HSE06 with spin–orbit coupling gives conduction-band electrons in Ni2In-type CaF2 a max. power factor/τ (T = 300 K) of 3.5 ×10¹⁰ W/(m K² s), a max. power factor/τ (T = 600 K) of 9.7 ×10¹⁰ W/(m K² s) and a max. power factor/τ (T = 900 K) of 17 ×10¹⁰ W/(m K² s).
HSE06 with spin–orbit coupling gives conduction-band electrons in Li3TaO4 (P2/c) a max. power factor/τ (T = 300 K) of 14 ×10¹⁰ W/(m K² s), a max. power factor/τ (T = 600 K) of 30 ×10¹⁰ W/(m K² s) and a max. power factor/τ (T = 900 K) of 37 ×10¹⁰ W/(m K² s).